Calculated properties

| formula | case | functional | remark | spin-up RA product [fΩ m²] | AR_↓ [fΩ m²] |
|---|---|---|---|---|---|
| (21-33) twinning boundary in Ti (hcp) | - | r2SCAN + Landauer transport | this method missed its lab check; a lower structure may exist; may depend on the cell's size | 5.32 | 5.03 |
| Mn-on-Al substitutional defect at a CsCl-type RuAl Σ5 (310)[001] symmetric tilt CSL boundary | number of solute atoms per unit GB area = 1.18 nm⁻² | r2SCAN + Landauer transport | this method missed its lab check on pure metals' clean boundaries; what a magnetic solute adds depends strongly on the functional; may not be converged | 4.94 | 4.82 |
| Mn on the Ni site at the (110) twin boundary in MnP-type NiSi | number of solute atoms per unit GB area = 2.94 nm⁻² | r2SCAN + Landauer transport | this method missed its lab check on pure metals' clean boundaries; the functionals differ widely on the added resistance; what a magnetic solute adds depends strongly on the functional; the functionals differ on the solute's moment; may not be converged | 2.67 | 2.89 |
| Mn substituting for Si at the Σ11 (113)[1-10] symmetric tilt grain boundary in fluorite CoSi2 | 2.13 solute atoms per nm² | LDA + Landauer transport | the same calculation in r2SCAN missed its lab check on pure metals' clean boundaries; what a magnetic solute adds depends strongly on the functional; may not be converged | 2.59 | 3.40 |
| Mn solute at the (11-21)[1-100] STGB in hcp Ru | substitutional solute on the Ru site, 1.19 atoms nm⁻² | r2SCAN + Landauer transport | this method missed its lab check on pure metals' clean boundaries; the functionals differ widely on the added resistance; what a magnetic solute adds depends strongly on the functional; may not be converged | 0.882 | 0.910 |
| the Σ17 (410)[001] symmetric tilt grain boundary in rock-salt ZrN | - | PBEsol + Landauer transport | the same calculation in r2SCAN missed its lab check on pure metals' clean boundaries; its magnetic state is unsure | 2.39 | 2.39 |
| Mn at the Σ5 CSL twist boundary on the (001) plane of fcc Rh | substitutional solute on the Rh site, 2.77 atoms nm⁻² | LDA + Landauer transport | the same calculation in r2SCAN missed its lab check on pure metals' clean boundaries; what a magnetic solute adds depends strongly on the functional; may not be converged | 0.933 | 1.07 |
| Co at the Σ5 (210)[001] symmetric tilt grain boundary in fcc Cu | substitutional solute on the Cu site, 7.0 atoms nm⁻² | LDA + Landauer transport | the same calculation in r2SCAN missed its lab check on pure metals' clean boundaries; the solute hardly binds there; the solute's site lies off the boundary plane; the functionals differ widely on the added resistance; what a magnetic solute adds depends strongly on the functional | 0.433 | 2.45 |
| fcc Cu(111) / 1 atomic plane of hcp Ti(0001) / fcc Cu(111) junction | stack listed bottom to top, 4:3:4 surface unit cells, maximum strain 0.4%, twist between close-packed rows of successive crystals 30° then 30°, leads twinned | PBEsol + Landauer transport | the same calculation in r2SCAN missed its lab check on sharp joins of pure metals; an idealized interface; a layer is distorted or partly rebuilt; its magnetic state is unsure | 2.11 | 1.94 |
| Mn solutes at the coherent Σ3 (112) twin, tilt axis [1-10], in bcc Mo | substitutional solute on the Mo site, 8.22 atoms nm⁻² | r2SCAN + Landauer transport | this method missed its lab check on pure metals' clean boundaries; the solute changed the boundary's structure; the functionals differ widely on the added resistance; what a magnetic solute adds depends strongly on the functional; may not be converged | 1.73 | 2.08 |
| pair of B20-CoSi(001) leads joined through 7.8 × 10¹⁴ atoms cm⁻² of carbon | lower layer first, close-packed rows parallel | PBEsol + Landauer transport | the same calculation in r2SCAN missed its lab check on sharp joins of pure metals; an idealized interface; sensitive to the cell, as the crystal has few channels; its magnetic state is unsure; a lower structure may exist | 86.9 | 87.2 |
| the bcc W(110) / 1 atomic plane of hcp Ti(0001) / bcc W(110) junction | listed from the bottom up, matched at 15:14:15 surface cells, strained by up to 1.3%, close-packed rows parallel | PBEsol + Landauer transport | the same calculation in r2SCAN missed its lab check on sharp joins of pure metals; an idealized interface; a layer is distorted or partly rebuilt; its magnetic state is unsure | 2.09 | 2.09 |
| Mn at the Σ5 (210)[001] symmetric tilt grain boundary in fcc Ir | substitutional solute on the Ir site, 1.21 atoms nm⁻² | LDA + Landauer transport | the same calculation in r2SCAN missed its lab check on pure metals' clean boundaries; what a magnetic solute adds depends strongly on the functional; may not be converged | 0.947 | 0.977 |
| substitutional Ti on Al sites at the Σ5 (210)[001] STGB in L1₂ Al₃Sc | number of solute atoms per unit GB area = 2.68 nm⁻² | LDA + Landauer transport | the same calculation in r2SCAN missed its lab check on pure metals' clean boundaries; what a magnetic solute adds depends strongly on the functional; the functionals differ on the solute's moment; may not be converged; its magnetic state is unsure | 5.28 | 5.21 |
| Σ3 (112)[1-10] symmetric tilt grain boundary of CsCl-structured NiAl with substitutional Co on Al sites | number of solute atoms per unit GB area = 1.24 nm⁻² | r2SCAN + Landauer transport | this method missed its lab check on pure metals' clean boundaries; the functionals differ widely on the added resistance; what a magnetic solute adds depends strongly on the functional; may not be converged | 0.628 | 0.800 |
| bcc Mo(110) / 44.3 O atoms per nm² / bcc W(110) junction | layers bottom-up, max. strain 0.3%, close-packed directions parallel | r2SCAN + Landauer transport | this method missed its lab check on sharp joins of pure metals; an idealized interface; a lower structure may exist | 27.3 | 208 |